Computed values

NaAuF4 (sodium tetrafluoroaurate) in P4/mmm by SevenNet-0 (machine-learned potential) → formation energy -1.36 eV per atom
Na3SeO4F in I4/mcm by vdW-DF2 (remark: doubtful: it includes the strain energy of another functional's geometry) → formation energy -1.73 eV per atom